Within r2SCAN, a Zn atom (bonded to 4 O; 3.48 Å from the defect) at interstitial H (charge -1; as a hydroxyl; nearest metals Zn at 2.3 Å, Ga at 2.3 Å, In at 2.5 Å, Ga at 2.8 Å and In at 2.8 Å) in a-InGaZnO4 model prepared by cooling at 3 K/ps (remark: such values missed their lab check; a learned potential made the glass; it may ionize in a larger cell; metals trap two of the electrons, and in HSE06 such forms are almost never as stable as charge +1) is found to have a zinc-67 quadrupolar coupling C_Q of 5.8 MHz and an asymmetry ηQ of the quadrupole coupling tensor of 0.82.